CaSi6N8 (space group Imm2) by HSE06 hybrid DFT -> ε_inf 4.14, refraction index 2.04, birefringence magnitude 0.047, reflectance R (hν < E_g) 0.116, electronic polarizability volume 21.4 Å³ per formula unit
HfAg2BaF8 (space group P2/m) by r2SCAN meta-GGA (remark: has imaginary modes) -> ε_inf 2.50, refraction index 1.58, birefringence magnitude 0.032, reflectance R (hν < E_g) 0.051, electronic polarizability volume 15.5 Å³ per formula unit, highest polar LO phonon frequency 532 1/cm
Zn2GeSe4 (space group I-42m) by HSE06 hybrid DFT -> ε_inf 6.31, refraction index 2.51, birefringence magnitude 0.058, reflectance R (hν < E_g) 0.185, electronic polarizability volume 26.2 Å³ per formula unit
Sm(SeO3)Cl (space group Pnma) by r2SCAN meta-GGA -> ε_inf 3.17, ε_ionic 5.35, refraction index 1.78, birefringence magnitude 0.106, reflectance R (hν < E_g) 0.079, electronic polarizability volume 11.8 Å³ per formula unit
KHAs2O6 (space group P2_1/c) by r2SCAN meta-GGA -> ε_inf 2.73, ε_ionic 3.90, refraction index 1.65, birefringence magnitude 0.055, reflectance R (hν < E_g) 0.061, electronic polarizability volume 11.7 Å³ per formula unit
IrNa2Cs2O4 (space group C2/m) by r²SCAN and HSE06 -> ε_inf 3.58, ε_ionic 6.14, refraction index 1.89, birefringence magnitude 0.159, reflectance R (hν < E_g) 0.095, electronic polarizability volume 18.2 Å³ per formula unit
Ru2As3P (space group Pm) by HSE06 hybrid DFT -> ε_inf 16.4, refraction index 4.05, birefringence magnitude 0.421, reflectance R (hν < E_g) 0.365, electronic polarizability volume 19.5 Å³ per formula unit
PtCuO2 (space group Pmna) by r²SCAN and HSE06 -> ε_inf 6.55, ε_ionic 3.35, refraction index 2.56, birefringence magnitude 0.176, reflectance R (hν < E_g) 0.192, electronic polarizability volume 7.30 Å³ per formula unit
CeLi8O6 (space group R-3) by HSE06 hybrid DFT -> ε_inf 3.23, refraction index 1.80, birefringence magnitude 0.035, reflectance R (hν < E_g) 0.081, electronic polarizability volume 14.7 Å³ per formula unit
RuSrO4 (space group I4_1/a) by HSE06 hybrid DFT -> ε_inf 3.82, refraction index 1.96, birefringence magnitude 0.005, reflectance R (hν < E_g) 0.105, electronic polarizability volume 10.1 Å³ per formula unit
SmTlP2Se6 (space group P2_1) by r²SCAN and r²SCAN+rVV10 -> ε_inf 7.46, ε_ionic 4.93, refraction index 2.73, birefringence magnitude 0.051, reflectance R (hν < E_g) 0.215, electronic polarizability volume 42.8 Å³ per formula unit
FeMg2TeO6 (space group P1) by HSE06 hybrid DFT -> ε_inf 3.60, refraction index 1.90, birefringence magnitude 0.028, reflectance R (hν < E_g) 0.096, electronic polarizability volume 12.0 Å³ per formula unit
K3LaAs2O8 (space group P2_1) by r2SCAN meta-GGA -> ε_inf 2.89, ε_ionic 7.83, refraction index 1.70, birefringence magnitude 0.050, reflectance R (hν < E_g) 0.067, electronic polarizability volume 20.5 Å³ per formula unit
NbScSi2O8 (space group I-4m2) by r2SCAN meta-GGA -> ε_inf 4.33, ε_ionic 10.1, refraction index 2.08, birefringence magnitude 0.065, reflectance R (hν < E_g) 0.123, electronic polarizability volume 15.7 Å³ per formula unit
CuMgYP2 (space group P3m1) by HSE06 hybrid DFT -> ε_inf 10.8, refraction index 3.28, birefringence magnitude 0.040, reflectance R (hν < E_g) 0.284, electronic polarizability volume 17.3 Å³ per formula unit
HfF4 (space group C2/c) by HSE06 hybrid DFT -> ε_inf 2.49, refraction index 1.58, birefringence magnitude 0.045, reflectance R (hν < E_g) 0.050, electronic polarizability volume 4.77 Å³ per formula unit; vs experimental value: size of the birefringence 0.04 (at 589 nm)